Calculated properties

r2SCAN gives NbCu2 [P6/mmm] a room-temperature resistivity of 10 μΩ cm.